First-principles data

r²SCAN+rVV10 predicts that C$_{16}$H$_{30}$N$_{2}$NiO$_{10}$ (#2) has a mean atomic volume of 8 Å3/atom.
r²SCAN predicts that TiNi6Zn (P4/mmm) has a mean atomic volume of 11 Å3/atom.
r²SCAN+U gives Ba$_{2}$NiB$_{2}$O$_{6}$ (#12) a mean atomic volume of 12 Å3/atom.
r²SCAN gives La6Zn5 (Immm) a mean atomic volume of 28 Å3/atom.
r²SCAN predicts that Au$_{2}$Mg$_{2}$Sr (#123) has a mean atomic volume of 24 Å3/atom.
r²SCAN+rVV10 predicts that PuTl$_{4}$S$_{4}$ (#12) has a mean atomic volume of 28 Å3/atom.
r²SCAN predicts that KCN (#9) has a mean atomic volume of 23 Å3/atom.
r²SCAN gives CuSr$_{2}$IO$_{6}$ (#87) a mean atomic volume of 13 Å3/atom.